DFT results

At the the mean of r²SCAN and BEEF-vdW level, O2 on the oxygen-precovered (110) surface of niobium (1/4 monolayer, -2% strain) shows an O2 dissociation energy barrier ΔE‡ of 0.00 eV, a ΔE for dissociative adsorption of O2 of -9.50 eV and a work function prior to adsorption of O2 of 4.66 eV.
At the r²SCAN (VASP, relaxed) level, B for Si in the film (site 4, with 7 Ti and 2 Si as neighbours) at a contact of amorphous Ti0.50Si0.50 on Si, sample 1 shows an E_seg (bulk → site) of -1.08 eV, a change in electron Schottky barrier height of -0.116 eV and a dopant-induced volume change of -12.7 Å^3.